Simulation summary

At the HSE06 on r2SCAN geometries level, an O atom (bonded to 3 Zn; 3.10 Å from the defect) at an O vacancy with one H 3.4 Å away (charge -1; as H on metal; the missing O was bonded to 4 Zn; the metals nearest to the vacant site are In at 1.8 Å, Zn at 1.9 Å, Zn at 1.9 Å, Zn at 2.7 Å and Zn at 3.1 Å) in a-In-Zn-O (cation ratio In:Zn = 1:3) (remark: such values missed their lab check; a learned potential made the glass; it may ionize in a larger cell; metals trap two of the electrons, and in HSE06 such forms are almost never as stable as charge +1) shows an oxygen-17 quadrupolar coupling C_Q of 3.68 MHz. According to r²SCAN, an O atom (bonded to 2 In and 1 Ga; 3.46 Å from the defect) at an O vacancy with one H 2.8 Å away (charge -1; as H on metal; the missing O was bonded to 2 In and 2 Ga; the metals nearest to the vacant site are In at 1.8 Å, Ga at 1.9 Å, In at 2.2 Å, Ga at 2.5 Å and Ga at 3.6 Å) in a-In-Ga-O (cation ratio In:Ga = 2:1) (remark: such values missed their lab check; a learned potential made the glass; metals trap two of the electrons, and in HSE06 such forms are almost never as stable as charge +1; includes a lasting rearrangement of the glass) has an oxygen-17 quadrupolar coupling C_Q of 5.73 MHz and a η$_{Q}$ of 0.09. At the LAK on r2SCAN geometries level, an O atom (bonded to 3 In and 1 Ga; to 2 In and 1 Ga without the defect; 2.82 Å from the defect) at interstitial H (charge -1; as a hydroxyl; nearest metals Ga at 2.2 Å, In at 2.6 Å, Ga at 2.8 Å, Ga at 2.8 Å and Ga at 3.1 Å) in a-In-Ga-O (cation ratio In:Ga = 1:5) (remark: such values missed their lab check; a learned potential made the glass; metals trap two of the electrons, and in HSE06 such forms are almost never as stable as charge +1; includes a lasting rearrangement of the glass; the sign means little, as η is near 1) shows an oxygen-17 quadrupolar coupling C_Q of -2.56 MHz. At the LAK on r2SCAN geometries level, an O atom (bonded to 3 Ga; 2.76 Å from the defect) at interstitial H (charge +1; as a hydroxyl; nearest metals Zn at 2.4 Å, Ga at 2.4 Å, Zn at 2.4 Å, Ga at 2.6 Å and Zn at 3.0 Å) in a-Ga-Zn-O (cation ratio Ga:Zn = 1:1) (remark: such values missed their lab check; a learned potential made the glass) shows an oxygen-17 quadrupolar coupling C_Q of 5.79 MHz. According to LAK on r2SCAN geometries, an O atom (bonded to 3 Ga; 2.83 Å from the defect) at an O vacancy holding one H (charge +1; as H on metal; the missing O was bonded to 2 Ga and 1 Zn; nearest metals Zn at 1.6 Å, Ga at 1.7 Å, Ga at 3.1 Å, Ga at 3.1 Å and Ga at 3.3 Å) in amorphous In-Ga-Zn-O (In:Ga:Zn = 1:4:1) (remark: such values missed their lab check; a learned potential made the glass) has an oxygen-17 quadrupolar coupling C_Q of 6.15 MHz. At the r²SCAN level, an O atom (bonded to 2 In and 2 Zn; 3.80 Å from the defect) at an O vacancy (charge 0; the missing O was bonded to 1 Ga and 3 Zn; nearest metals Zn at 1.2 Å, Ga at 1.9 Å, Zn at 2.3 Å, Zn at 2.6 Å and Zn at 3.6 Å) in amorphous In-Ga-Zn-O (In:Ga:Zn = 2:1:2) (remark: such values missed their lab check; a learned potential made the glass) shows an oxygen-17 quadrupolar coupling C_Q of -1.26 MHz and a η$_{Q}$ of 0.83. According to r²SCAN, an O atom (bonded to 3 In and 1 Zn at 2.09 to 2.21 Å) in a-In-Zn-O (cation ratio In:Zn = 5:1) (undefected host, quenched structure no. 6) (remark: such values missed their lab check; a learned potential made the glass) has an oxygen-17 quadrupolar coupling C_Q of -1.77 MHz and a η$_{Q}$ of 0.67. At the HSE06 on r2SCAN geometries level, an O atom (bonded to 3 In; 3.25 Å from the defect) at interstitial H (charge +1; as a hydroxyl; nearest metals Ga at 2.5 Å, In at 2.6 Å, In at 2.8 Å, In at 3.1 Å and In at 3.3 Å) in amorphous In-Ga-Zn oxide (In:Ga:Zn = 3:2:1) (remark: such values missed their lab check; a learned potential made the glass) shows an oxygen-17 quadrupolar coupling C_Q of 6.06 MHz.